Calculated properties

Q: What does GGA-PBE give for the (110) surface of chalcopyrite CuInS2 [I-42d] (5.9 Å film)?
A: The electron affinity is 4.29 eV.
As measured, CuInS2 (chalcopyrite, I-42d) has an electron affinity of 4.04 eV.

Q: What does SevenNet-0 (machine-learned potential) give for AlGaN3Y [Cm]?
A: The volume is 13.1 Å³ per atom.